Computed values

1. RbCuMnCl5 [C2/c]: r2SCAN+U+rVV10 hole effective mass at 6° from [101] 0.50 m0, hole effective mass at 3° from [10−1] 0.95 m0, m*_h,b 4.6 m0